- Mg2IrAg [Fm-3m, cubic]: r2SCAN meta-GGA ratio of absorption cross-section to particle volume for a small sphere suspended in water at wavelengths of 400 to 700 nm 23 μm²/μm³, ratio of absorption cross-section to particle volume for a small sphere suspended in water at wavelengths of 700 to 1350 nm 3.9 μm²/μm³
- Sc2ZrRh5Si2 [P4/mbm]: r2SCAN meta-GGA ratio of absorption cross-section to particle volume for a small sphere suspended in water at wavelengths of 400 to 700 nm 14 μm²/μm³, ratio of absorption cross-section to particle volume for a small sphere suspended in water at wavelengths of 700 to 1350 nm 5.1 μm²/μm³
- Ca4Rh7Bi6 [Im-3m, cubic]: r2SCAN meta-GGA ratio of absorption cross-section to particle volume for a small sphere suspended in water at wavelengths of 400 to 700 nm 22 μm²/μm³, ratio of absorption cross-section to particle volume for a small sphere suspended in water at wavelengths of 700 to 1350 nm 5.4 μm²/μm³
- Ba3Mg7Zn4 [C2/m, monoclinic]: r2SCAN meta-GGA ratio of absorption cross-section to particle volume for a small sphere suspended in water at wavelengths of 400 to 700 nm 22 μm²/μm³, ratio of absorption cross-section to particle volume for a small sphere suspended in water at wavelengths of 700 to 1350 nm 4.1 μm²/μm³
- Ca7Ag3N2 [Cmmm, orthorhombic]: r2SCAN meta-GGA ratio of absorption cross-section to particle volume for a small sphere suspended in water at wavelengths of 400 to 700 nm 23 μm²/μm³, ratio of absorption cross-section to particle volume for a small sphere suspended in water at wavelengths of 700 to 1350 nm 21 μm²/μm³
- Ca3Pd2Ag7 [R-3m, rhombohedral]: r2SCAN meta-GGA ratio of absorption cross-section to particle volume for a small sphere suspended in water at wavelengths of 400 to 700 nm 35 μm²/μm³, ratio of absorption cross-section to particle volume for a small sphere suspended in water at wavelengths of 700 to 1350 nm 3.7 μm²/μm³
- LaIrPdSb2 [P4/nmm, tetragonal]: r2SCAN meta-GGA ratio of absorption cross-section to particle volume for a small sphere suspended in water at wavelengths of 400 to 700 nm 16 μm²/μm³, ratio of absorption cross-section to particle volume for a small sphere suspended in water at wavelengths of 700 to 1350 nm 9.6 μm²/μm³
- Sc5AsS5 [C2/m]: r2SCAN meta-GGA ratio of absorption cross-section to particle volume for a small sphere suspended in water at wavelengths of 400 to 700 nm 6.6 μm²/μm³, ratio of absorption cross-section to particle volume for a small sphere suspended in water at wavelengths of 700 to 1350 nm 22 μm²/μm³
- SrEu2SbBr3 [P4/mmm, tetragonal]: r²SCAN+rVV10 ratio of absorption cross-section to particle volume for a small sphere suspended in water at wavelengths of 400 to 700 nm 9.4 μm²/μm³, ratio of absorption cross-section to particle volume for a small sphere suspended in water at wavelengths of 700 to 1350 nm 2.5 μm²/μm³
- Ti6O [Cmmm]: r2SCAN meta-GGA ratio of absorption cross-section to particle volume for a small sphere suspended in water at wavelengths of 400 to 700 nm 12 μm²/μm³, ratio of absorption cross-section to particle volume for a small sphere suspended in water at wavelengths of 700 to 1350 nm 4.0 μm²/μm³
- FeRuRhSi [F-43m]: r2SCAN meta-GGA ratio of absorption cross-section to particle volume for a small sphere suspended in water at wavelengths of 400 to 700 nm 8.1 μm²/μm³, ratio of absorption cross-section to particle volume for a small sphere suspended in water at wavelengths of 700 to 1350 nm 4.0 μm²/μm³
- MgRh2Bi [P4/mmm, tetragonal]: r2SCAN meta-GGA ratio of absorption cross-section to particle volume for a small sphere suspended in water at wavelengths of 400 to 700 nm 17 μm²/μm³, ratio of absorption cross-section to particle volume for a small sphere suspended in water at wavelengths of 700 to 1350 nm 5.6 μm²/μm³